We ran r2SCAN shifted to the HSE06 gap on PdAgF6 [P-1, #2] and found that its index of refraction at 589 nm along a principal axis tilted 46° from a is 2.18, its principal refractive index at 589 nm (19° from b) is 2.22 and its RI at 589 nm (close to the ab-plane normal) is 2.33. We ran r²SCAN on In8Mg [I4/mmm, #139] and found that its absorptive part of the interband relative permittivity at 0.5 eV is 238, its absorptive part of the interband relative permittivity at 0.75 eV is 114, its absorptive part of the interband relative permittivity at 1 eV is 65, its absorptive part of the interband relative permittivity at 1.25 eV is 45, its absorptive part of the interband relative permittivity at 1.5 eV is 32 and its absorptive part of the interband relative permittivity at 2 eV is 14. We ran r²SCAN on IrNi3 [Imm2, #44] and found that its net magnetic moment μ is 0.7 Bohr magnetons per atom. When Pt3Si2 [Cmcm, #63] is calculated with r²SCAN, the bulk elastic modulus is 219 GPa. When Bi2O3 [P-421c] is calculated with r²SCAN, the elastic stiffness constant C11 is 74.0 GPa, the elastic stiffness constant C12 is 18.1 GPa, the elastic stiffness constant C13 is 13.8 GPa, the elastic stiffness constant C33 is 74.9 GPa, the elastic stiffness constant C44 is 30.9 GPa and the elastic stiffness constant C66 is 31.0 GPa. When ZrNiBr6 [P-31m, #162] is calculated with HSE06, the theoretical min. direct gap is 3.43 eV. We ran r²SCAN on palladium dioxide [Pnnm, #58] and found that its cell volume per atom is 10 Å^3/atom. We ran r²SCAN on Sr2Ge2Si [C2/m, #12] and found that its E_form is -0.5 eV atom⁻¹. We ran r2SCAN+rVV10 on C8H20N10Ni [P2_1/c, #14] and found that its hole effective mass along b is 9.1 m₀ and its hole effective mass along [001] is 9.4 m₀. We ran r²SCAN on SnGaRh3Ca [P-6m2, #187] and found that its Bader volume averaged over Ca sites is 14.5 Å3, its Bader volume averaged over Rh sites is 21.4 Å3, its Bader volume averaged over Ga sites is 13.9 Å3 and its Bader volume averaged over Sn sites is 18.3 Å3. We ran r²SCAN on CaB2S3O13 [P2_1/m, #11] and found that its bulk elastic modulus is 44 GPa. We ran r2SCAN+U+rVV10 on tolbachite (CuCl2) [C2/m] and found that its dNN(Cu–Cl) is 2.28 Å. When Ga5AuSc [P4/mmm, #123] is calculated with r²SCAN, the Sc-site Vzz is -0.49 ×10²¹ V/m², the Sc quadrupolar asymmetry parameter ηQ is 0.00, the absolute value of eQV_zz/h at the scandium nucleus is 2.63 MHz and the highest Sc NQR frequency is 0.563 MHz. When Zn2BO3Cl [R-3c, #167] is calculated with r²SCAN, the effective hole mass parallel to the ab plane is 1.6 m₀ and the hole effective mass along [001] is 17 m₀. We ran r2SCAN+rVV10 on Sn-119 Moessbauer spectrometry of ordered NaSn0.5Ge0.5P [P3m1, #156] and found that its isomer shift (IS) at the Sn site relative to CaSnO3 or SnO2 is 2.16 mm/s, its quadrupolar splitting for Sn is 1.41 mm/s, its Sn-site Vzz is -17.0 ×10²¹ V/m² and its Sn quadrupolar asymmetry parameter ηQ is 0.00. When La4GaAl3 [Pmm2] is calculated with r²SCAN, the dNN(Ga–Al) is 2.63 Å, the distance between nearest aluminum atoms is 2.65 Å, the dNN(La–Al) is 3.30 Å and the dNN(La–Ga) is 3.30 Å.